Simulation summary

Calculations on beta-copper(I) tetraiodomercurate(II) (I-42m, #121) with GFN1-xTB (tight binding) yield a frequency of the lowest Γ-point optical mode (negative values denote imaginary frequencies) of 54.85 cm^-1. Calculations on GeGa2O4 (Ama2, #40) with GFN1-xTB (tight binding) yield a frequency of the lowest Γ-point optical mode (negative values denote imaginary frequencies) of 35.47 cm^-1. With PET-OMat-S (machine-learned potential), we obtain for InAl2B2As5 (R3m, #160) (+1.12% [11-20]/[0001] shear strain) a frequency of the lowest Γ-point optical mode (negative values denote imaginary frequencies) of 34.85 cm^-1. With MACE-MPA-0 (machine-learned potential), we obtain for Ti2W2C3 (C2/m, #12) a frequency of the lowest Γ-point optical mode (negative values denote imaginary frequencies) of 126.1 cm^-1. With GGA-PBEsol, we obtain for Rb2Ca2SbBi (P4mm, #99) ([100] axis strained uniaxially by +3%) a frequency of the lowest Γ-point optical mode (negative values denote imaginary frequencies) of 39.21 cm^-1. Calculations on Ti4RhCu3 (P4mm, #99) with SevenNet-0 (machine-learned potential) yield a frequency of the lowest Γ-point optical mode (negative values denote imaginary frequencies) of -43.79 cm^-1. With MACE-MPA-0 (machine-learned potential), we obtain for K3AlGa2O6 (C2/m) a frequency of the lowest Γ-point optical mode (negative values denote imaginary frequencies) of 119.6 cm^-1. Calculations on AuAg2In (P4/mmm) with LDA yield a frequency of the lowest Γ-point optical mode (negative values denote imaginary frequencies) of 82.14 cm^-1. Calculations on Mg3CuS3Se (Cm, #8) with PET-MAD-S 1.6 (machine-learned potential) yield a frequency of the lowest Γ-point optical mode (negative values denote imaginary frequencies) of 64.48 cm^-1. With GGA-PBEsol, we obtain for FeIr7 (Fm-3m, #225) (under 20 GPa) (remark: not the ground state) a frequency of the lowest Γ-point optical mode (negative values denote imaginary frequencies) of 100.3 cm^-1. Calculations on GaB3N4 (Pm, #6) (keeping the ScB3N4 lattice) with GGA-PBEsol yield a frequency of the lowest Γ-point optical mode (negative values denote imaginary frequencies) of 197.8 cm^-1. Calculations on MoNAs (C2/m, #12) with PET-MAD-S 1.6 (machine-learned potential) yield a frequency of the lowest Γ-point optical mode (negative values denote imaginary frequencies) of 101.0 cm^-1. With r²SCAN, we obtain for CaNiAlSi2 (I-4m2, #119) (keeping the CaPdAlSi2 lattice) a frequency of the lowest Γ-point optical mode (negative values denote imaginary frequencies) of 87.24 cm^-1. Calculations on MoPt4 (I4/m) with HSE12 yield a frequency of the lowest Γ-point optical mode (negative values denote imaginary frequencies) of 114.2 cm^-1. With HSE06, we obtain for TaMoVCrC2 (P4mm) a frequency of the lowest Γ-point optical mode (negative values denote imaginary frequencies) of 152.0 cm^-1. Calculations on VCo2Zn (P4/mmm, #123) with GGA-PBEsol yield a frequency of the lowest Γ-point optical mode (negative values denote imaginary frequencies) of 177.8 cm^-1. Calculations on beryllium sulfide (P-3m1, #164) ((0001)-plane biaxial strain: -3%, cell clamped out of plane) with rVV10 yield a frequency of the lowest Γ-point optical mode (negative values denote imaginary frequencies) of 163.8 cm^-1. Calculations on Sr3V2O8 (R-3m) (-3.6% biaxial strain in the (0001) plane, other dimensions held) with GGA-PBEsol yield a frequency of the lowest Γ-point optical mode (negative values denote imaginary frequencies) of -33.66 cm^-1, an average high-frequency dielectric constant of 4.094, a long-wavelength index of refraction (isotropic average) of 2.023 and a birefringence (ne − no) of 0.007. Calculations on La3YBi4 (Cmmm) (+6.75% shear strain between [100] and [001]) with r²SCAN yield a frequency of the lowest Γ-point optical mode (negative values denote imaginary frequencies) of 44.21 cm^-1. With HSE06, we obtain for MgAs2O6 (P-31m, #162) ([11-20] axis strained uniaxially by -0.8%) a frequency of the lowest Γ-point optical mode (negative values denote imaginary frequencies) of 204.3 cm^-1. Calculations on VRh3Ga2 (P4/mmm, #123) with GGA-PBEsol yield a frequency of the lowest Γ-point optical mode (negative values denote imaginary frequencies) of 92.48 cm^-1. Calculations on TiCu2Al3 (Pm, #6) with PET-MAD-S 1.6 (machine-learned potential) yield a frequency of the lowest Γ-point optical mode (negative values denote imaginary frequencies) of 107.9 cm^-1. Calculations on Hf2SnS5Te (P1) with PET-MAD-S 1.6+D3(BJ) (machine-learned potential) yield a frequency of the lowest Γ-point optical mode (negative values denote imaginary frequencies) of 58.12 cm^-1. With EAM (force field), we obtain for Mo3Cu (P2/m, #10) (keeping the Mo3Ag lattice) a frequency of the lowest Γ-point optical mode (negative values denote imaginary frequencies) of 118.1 cm^-1. With PET-MAD-S 1.6 (machine-learned potential), we obtain for Al3InSe4 (Pm-3m, #221) ([110] axis strained uniaxially by +1.6%) a frequency of the lowest Γ-point optical mode (negative values denote imaginary frequencies) of 53.21 cm^-1. With LDA, we obtain for aluminum telluride (R-3m, #166) a frequency of the lowest Γ-point optical mode (negative values denote imaginary frequencies) of -55.98 cm^-1. With r²SCAN, we obtain for iridarsenite (IrAs2) (P21/c) a frequency of the lowest Γ-point optical mode (negative values denote imaginary frequencies) of 105.1 cm^-1, an isotropic average of the lattice thermal conductivity tensor at room temperature of 29.42 W/(m·K) and an average lattice thermal conductivity of the isotopically pure crystal at room temperature of 29.56 W/(m·K). With PET-MAD-S 1.6+D3(BJ) (machine-learned potential), we obtain for ZrSi5N8 (R-3m, #166) a frequency of the lowest Γ-point optical mode (negative values denote imaginary frequencies) of 117.8 cm^-1, an isotropic average of the lattice thermal conductivity tensor at room temperature of 10.66 W/(m·K), a lattice contribution to the thermal conductivity normal to the c axis at room temperature of 8.170 W/(m·K), a lattice thermal conductivity in the c direction at room temperature of 15.64 W/(m·K) and an average lattice thermal conductivity of the isotopically pure crystal at room temperature of 10.82 W/(m·K). Calculations on LaPdZnGe2 (I-4m2, #119) ((110)-plane biaxial strain: +2%, cell clamped out of plane) with PET-MAD-S 1.6 (machine-learned potential) yield a frequency of the lowest Γ-point optical mode (negative values denote imaginary frequencies) of 25.12 cm^-1. With PET-OMat-S (machine-learned potential), we obtain for KNaHgTe2 (I-4m2) a frequency of the lowest Γ-point optical mode (negative values denote imaginary frequencies) of 43.42 cm^-1. With vdW-DF3-opt2, we obtain for boron trichloride (P63/m, #176) (under 2 GPa) a frequency of the lowest Γ-point optical mode (negative values denote imaginary frequencies) of 64.41 cm^-1. Calculations on LaCuGa2 (R-3m) (on the lattice of LaAuGa2) with HSE12s yield a frequency of the lowest Γ-point optical mode (negative values denote imaginary frequencies) of 84.21 cm^-1.